First-principles data

According to r2SCAN meta-GGA, V10Sn3Si3 (P-62m) (-2.4% biaxial strain parallel to (10-10)) has a c-axis lattice parameter of 4.906 angstrom, a crystallographic density Dx of 6.779 g/cc, a mean NN distance of 2.443 angstrom, a shortest Sn–X distance (X in the first shell) of 2.590 angstrom, a longest center-to-vertex distance in the Sn coordination polyhedron of 2.907 angstrom and a lattice strain Δd/d0 of the (10-10) planes of 2.078 %.
According to PBE+D3(BJ), W2Zr2S5Se3 (P3m1) (remark: doubtful) has a c-axis lattice parameter of 24.53 angstrom.